With r2SCAN+U, we obtain for Ba2Sm2Fe4O11 in Cmmm, orthorhombic a Vzz(Ba) of 7.56 ×10²¹ V/m², a Ba-site field-gradient asymmetry parameter of 0.82, an unsigned quadrupole coupling constant (QCC) of Ba of 43.2 MHz and a highest nuclear quadrupole resonance frequency of barium of 23.9 MHz.
Calculations on RbKSnSe2S in P-1, triclinic with r2SCAN+rVV10 yield a n(Rb 4p) per atom summed over filled states of 6.0, an occupied Rb 4p band centre relative to the VBM of -10.02 eV, a n(K 3p) per atom summed over filled states of 6.0, an occupied K 3p band centre relative to the VBM of -12.86 eV, a n(Sn 5s) per atom summed over filled states of 1.2 and an occupied Sn 5s band centre relative to the VBM of -7.64 eV.
Calculations on Y8Si3Te3Se in R-3m with r2SCAN+rVV10 yield a ρλ figure of merit along the worst transport axis of 50.9 ×10⁻¹⁶ Ω m².
Calculations on Na2PmDyTe4 in P2/m, monoclinic with r2SCAN+rVV10 yield a volume of 31.7 A^3/atom.